Simulation summary

[SevenNet-l3i5 (machine-learned potential)] rhombohedral Ge2Si5C5Sn2 (R3m, rhombohedral), neutral Ge antisite on the Sn site (Ge_Sn) (site 1 of 2), pure-element reservoirs, 42-atom supercell: formation energy = -1.09 eV
[PET-MAD-S 1.6 (machine-learned potential)] monoclinic TiIrZn2 (P21/m, monoclinic) (remark: without LO-TO splitting): highest Γ-point phonon frequency = 287 1/cm
[r2SCAN] monoclinic CsLiTeBr4Cl2 (C2, monoclinic): VRH shear modulus G = 4.46 GPa, Young's modulus E in the Hill approximation = 11.89 GPa, maximum phonon frequency at Γ (simulation cell) = 278.7 1/cm, isotropic Poisson ratio (VRH) = 0.333, polycrystalline longitudinal sound velocity = 2.329 km s⁻¹, polycrystalline transverse sound velocity = 1.165 km s⁻¹
[LDA] monoclinic CuFeI4 (C2, monoclinic): maximum spin magnetic moment on a single atom = 3.606 μ_B